CoCO3 [#167] was studied in r2SCAN+U, where its effective isotropic shear modulus μ equals 61.5 GPa, its Young's modulus (isotropic average) equals 160 GPa, its isotropic Poisson ratio ν equals 0.301, its elastic stiffness c11 equals 267 GPa, its elastic stiffness c12 equals 113 GPa and its elastic stiffness c13 equals 83.9 GPa.
Within DFT (PBEsol), karrooite (MgTi2O5) [#63] is found to have an effective isotropic shear modulus μ of 74.2 GPa, a Young's modulus (isotropic average) of 195 GPa, an isotropic Poisson ratio ν of 0.311, an elastic stiffness c11 of 318 GPa, an elastic stiffness c12 of 154 GPa and an elastic stiffness c13 of 108 GPa. In the lab, it shows a Young's modulus of 250 GPa (298 K).